Calculated properties

At the PBEsol level, cubic VMn₂Al (space group Fm3̄m, cubic) (remark: doubtful) shows a volume per atom of 11.8 Å³/atom. At the HSE06 level, BaAu2Si2 (space group I4/mmm) (remark: without LO-TO splitting) shows a highest phonon wavenumber at q = 0 (without LO–TO splitting) of 325 cm⁻¹. According to PET-OMAD-S (machine-learned potential), NaSrP (space group P-62m) (remark: without LO-TO splitting) has a highest phonon wavenumber at q = 0 (without LO–TO splitting) of 245 cm⁻¹. According to WC, rhombohedral Mn₂GaB₆ (space group R3̄m, rhombohedral) has a density of states within about 0.2 eV of the Fermi energy of 0.397 states/eV per atom, a spin polarization P close to the Fermi level of 44.99 % and a largest local spin magnetic moment μ_spin of 2.328 μ_B. According to HSE06, tetragonal ZrZnAl₂ (space group P4/mmm, tetragonal) (P = 1.5 GPa) has a theoretical energy gap of 0.00 eV. According to PBEsol, TlNO3 (space group R3m) has a conduction-band effective mass of 1.68 m_0. According to PBEsol, monoclinic Li₂ZnSiS₂Te₂ (space group C2, monoclinic) has a lowest zone-center optical phonon frequency (negative if imaginary) of 65.95 cm⁻¹, a mean electronic dielectric constant ε∞ of 6.562 and a mean long-wavelength refractive index of 2.562. According to LDA, cubic BaGeF₆ (space group Fm3̄m, cubic) has a Poisson's ratio νH in the Hill approximation of 0.369. At the HSE06 level, monoclinic Cu₄Zn₂SiGeS₈ (space group Pm, monoclinic) shows a ΔHf of -0.65 eV atom⁻¹. According to PBEsol, rock salt MgSe (space group Fm3̄m, cubic) has an average κL at 300 K of 11.95 W m⁻¹ K⁻¹ and an orientation-averaged phonon thermal conductivity at 300 K for isotopically pure material of 12.31 W m⁻¹ K⁻¹. At the r²SCAN level, tetragonal CaY₂SnN (space group P4/mmm, tetragonal) shows an a of 4.791 Å, a cell parameter along the c axis of 4.842 Å, a density of 5.238 g/cm3 and a mean distance to the closest neighbouring atom of 2.599 Å. According to HSE06, hexagonal RbCdP (space group P6̄m2, hexagonal) (using the CsCdP cell parameters) has a theoretical minimum direct band gap of 0.642 eV.